With HSE06+D3(BJ), we obtain for orthorhombic SnPb3O8 (space group #71) (remark: doubtful: it includes the strain energy of another functional's geometry) an energy of mixing from PbO2 and SnO2 in the P42/mnm structure of 12.35 meV/atom.